DFT results

At the vdW-DF-cx level, As substituting for Se in a sheet of BeSe (5.56% As) (remark: doubtful) shows a work function of 5.58 eV.
At the DFT-LDA level, the (100) facet of HgSe (Pmmn, orthorhombic) (8.7-Å-thick slab) (remark: doubtful: it includes the strain energy of another functional's geometry) shows a surface energy of 0.28 J/m².
At the PET-OMat-S (machine-learned potential) level, the (11-20) surface of KPrTe2 (R-3m) (4.6 Å film) shows a surface energy of 0.32 J/m².
According to r2SCAN meta-GGA, the neutral bromine vacancy (VBr) in Cs2TeCl4Br2 (I4/mmm, tetragonal) (36-atom cell, chemical potentials of the pure elements) has a formation energy of 1.72 eV.
According to GGA-PBEsol, manganese replacing vanadium (Mn_V) (site 2 of 2) in Ta4V3C7 (R-3m, rhombohedral) (with 16.7% manganese) has a density of states within about 0.4 eV of the Fermi level of 0.443 states/eV per atom, a spin polarisation near the Fermi level of -4.78 %, a net spin moment of the cell of 1.615 μB and a largest spin moment on one atom of 1.702 μB.
At the vdW-DF3-opt1 level, the (101) facet of La4YIn5 (P4/mmm, tetragonal) (11.2-Å-thick slab) shows a work function of 3.45 eV.
According to GGA-PBEsol, neutral antisite magnesium on the zirconium sublattice (MgZr) in MgZr3N (Pm-3m, cubic) (35-atom cell, chemical potentials of the pure elements) has a formation energy of 1.09 eV.
According to r2SCAN+rVV10, Si substituting for In in Ge2BiInTe5 (P3m1) (1 in 4) has a lattice constant a of 4.199 Å, a lattice constant c of 17.64 Å, a mean distance from the doped site to its 6 nearest neighbours of 2.930 Å and a change in volume per atom of -0.886 %.
According to r2SCAN+rVV10, the (110) facet of Ta3Au (P4/mmm, tetragonal) (7.1-Å-thick slab) has a work function of 4.68 eV.
At the GGA-PBEsol level, the neutral titanium vacancy (VTi) in Ti2IrAl3 (P6_3/mmc, hexagonal) (36-atom supercell) shows a density of states within about 0.4 eV of the Fermi level of 0.912 states/eV per atom, a spin polarisation near the Fermi level of 1.83 %, a net spin moment of the cell of 2.335 μB and a largest spin moment on one atom of 0.296 μB.
At the r2SCAN meta-GGA level, Ru substituting for Rh (site 1 of 2) in IrRh3 (I4/mmm) (1 in 24) shows a substitution energy of 0.08 eV.
At the PET-OMat-S (machine-learned potential) level, TiMn2O6 (P-31m, trigonal) (remark: not the ground state; without LO-TO splitting) shows a highest zone-center phonon frequency of 707 cm⁻¹.